Simulation summary

We ran DFT-r2SCAN on antimony on the tellurium site (Sb_{Te}) in Sn3Te2S2 (space group P-1, No. 2) (1 in 10) and found that its electronic density of states near the Fermi level (within about 0.4 eV) is 0.337 states/eV per atom.

When nickel on the iridium site (Ni_{Ir}) in CsCl-type IrAl (1 in 16) is calculated with DFT-r2SCAN (remark: doubtful), the electronic density of states near the Fermi level (within about 0.4 eV) is 0.274 states/eV per atom.

We ran TM on niobium on the vanadium site (Nb_{V}) (3-fold site) in Ba3V2O3S4 (space group P63, No. 173) (1 in 4) and found that its electronic density of states near the Fermi level (within about 0.4 eV) is 0.200 states/eV per atom, its spin polarization ratio near the Fermi energy is 84.28 %, its net magnetic moment of the simulation cell (spin only) is 3.996 μB and its largest single-site spin moment (m_max) is 1.756 μB.

We ran optB88-vdW on Ag2BiF8 (space group C2/m, No. 12) and found that its electronic density of states near the Fermi level (within about 0.4 eV) is 0.389 states/eV per atom.

When Si3C2Ge (space group Pmn21) is calculated with DFT-PBEsol, the electronic density of states near the Fermi level (within about 0.4 eV) is 0.130 states/eV per atom.

We ran BEEF-vdW on a neutral aluminum vacancy defect (Vac_{Al}) (site 2 of 5) in WMoAl10 (space group P312, No. 149) (36-atom cell) (remark: doubtful: the average over energy may be far from the value at the Fermi level itself, and can even change the other way) and found that its electronic density of states near the Fermi level (within about 0.4 eV) is 0.324 states/eV per atom.

When germanium on the indium site (Ge_{In}) in Y6PtIn2 (space group P-62m, No. 189) (1 in 6) is calculated with r2SCAN+SOC, the electronic density of states near the Fermi level (within about 0.4 eV) is 1.185 states/eV per atom.

When PdPt11Te6 (space group P1, No. 1) (far pair) is calculated with DFT-r2SCAN, the electronic density of states near the Fermi level (within about 0.4 eV) is 0.427 states/eV per atom.

When Mg4AuZn3 (space group R-3m) is calculated with DFT (LDA), the electronic density of states near the Fermi level (within about 0.4 eV) is 0.298 states/eV per atom.

When V10CuAu (space group C2/m) is calculated with DFT-HSE06, the electronic density of states near the Fermi level (within about 0.4 eV) is 0.662 states/eV per atom and the mixing energy relative to V5Au and V5Cu in the Cmmm structure is -6.416 meV per atom.

We ran DFT (LDA) on Ag2CuSn (space group P4/mmm, No. 123) and found that its electronic density of states near the Fermi level (within about 0.4 eV) is 0.302 states/eV per atom.

We ran DFT-HSE06 on CoNi7Ge4 (space group Pm, No. 6) and found that its electronic density of states near the Fermi level (within about 0.4 eV) is 0.263 states/eV per atom.